Simulation summary

Ni₃CoSi₈ (Pm3̄m), neutral Si self-interstitial (Siᵢ), supercell of 24 atoms by DFT-PBE → density of states N(E) averaged over approximately E_F ± 0.4 eV 0.297 states/eV per atom
CuCo (R3̄m) by PET-OMat-S (machine-learned potential) → formation energy per atom 0.14 eV per atom
CdZn3Se2Te2 (Cmm2) by PET-OMAD-S (machine-learned potential) → cell volume per atom 26.6 Å^3/atom
corundum-type diindium trioxide (R3̄c), (0001) facet, film 9.8 angstroms in thickness by PBE0@PBE → VBM depth below vacuum 7.99 eV; vs lab value: In2O3 (Ia-3): ionisation energy 8.15 eV
Sc4SbAs3Se8Te4 (R3m) by PET-OMAD-S+D3(BJ) (machine-learned potential) → cell volume per atom 23.2 Å^3/atom
AlSc₂YN₄ (C2/m) by DFT-PBE → cell volume per atom 11.7 Å^3/atom
ordered Sn₀.₁₂₅Ge₀.₆₂₅Si₀.₂₅ (R3m), neutral Ge vacancy (V(Ge)) (site 4 of 5), supercell of 32 atoms by TPSS → density of states N(E) averaged over approximately E_F ± 0.4 eV 0.188 states/eV per atom
CsSbO₃ (Pm3̄m) by DFT-r2SCAN → v_L (polycrystal) 6.178 km s⁻¹, S-wave velocity of the polycrystalline material 3.821 km s⁻¹, θ_D from elastic constants 518.8 K
ordered Ga₀.₅Al₀.₅As (P3m1), neutral Al vacancy (V(Al)) (site 1 of 2), in-plane strain: +2.4% biaxial, plane: (0001), cell size: 32 atoms, μ_i = μ_i(pure element) by PBEsol+D3 (remark: doubtful: it includes the strain energy of another functional's geometry) → energy of formation 3.90 eV
C54 TiSi2 (Fddd), (010) surface, 10.2 Å film by DFT-PBEsol → vacuum work function 4.65 eV; vs lab value: TiSi2 (Fddd): work function 3.95 eV
alpha-quartz GeO2 (P3221) by DFT-PBEsol → formation energy per atom -1.63 eV per atom; vs lab value: formation enthalpy -132.3 kcal/mol (hexagonal, α-quartz type, 298 K)
ordered Ta₀.₅Nb₀.₅Co₂ (F4̄3m), Ta-site Ti (Ti(Ta)), 1 out of 4 by DFT-PBEsol (remark: doubtful) → net magnetic moment of the simulation cell (spin only) 3.537 Bohr magnetons, maximum local spin moment 0.236 Bohr magnetons
ordered AlP₀.₂As₀.₈ (Cm) by PET-MAD-S 1.6 (machine-learned potential) → softest optical mode frequency at q = 0 (negative if unstable) 90.11 1/cm
TiSi₃C₄ (P3m1), (112̄0) facet, film 7.8 angstroms in thickness by DFT-PBE (remark: doubtful: it includes the strain energy of another functional's geometry) → specific surface energy 2.25 J m⁻²
MgH4ZnO4 (P2/m), sheet, 1 layer by r²SCAN+D3(BJ) (remark: doubtful: it includes the strain energy of another functional's geometry) → formation energy per atom -1.54 eV per atom
hexagonal molybdenum(IV) telluride, freestanding sheet, number of layers: 3 by rev-vdW-DF2 → VBM depth below vacuum 4.99 eV; vs lab value: MoTe2 (P63/mmc): ionisation energy 4.9 eV ((0001) face, photoemission)
rock-salt NaBr (Fm-3m), (110) surface, 10.5 Å film by DFT-HSE06 → VBM depth below vacuum 6.76 eV
magnesium dicarbide (MgC₂) (I4/mmm), (001) facet, film 8.4 angstroms in thickness by DFT-PBEsol (remark: doubtful: it includes the strain energy of another functional's geometry) → specific surface energy 1.21 J m⁻²
AlGaInBSb₄ (Cm), (010) facet, film 10.7 angstroms in thickness by DFT-PBE → VBM depth below vacuum 4.67 eV
titanium(IV) oxide (TiO₂) (P6₂22) by GW (G₀W₀@PBE) → calculated electronic band gap 5.49 eV; vs lab value: TiO2 (phase not stated): band gap 3.1 eV (approximate)
ordered W₀.₅Mo₀.₅O₃ (Pmn2₁), freestanding sheet, 1 ML by vdW-DF2 (remark: doubtful) → conduction band minimum below the vacuum level 7.24 eV
frankdicksonite (barium difluoride), (111) facet, film 14.5 angstroms in thickness by DFT-PBE → VBM depth below vacuum 7.23 eV
Cu₄OSe (P4̄3m), (110) facet, film 13.2 angstroms in thickness by DFT-PBEsol → calculated electronic band gap 0.36 eV
GaInSc₂O₆ (P3̄m1), (101̄0) facet, film 8.7 angstroms in thickness by DFT-PBE → VBM depth below vacuum 5.75 eV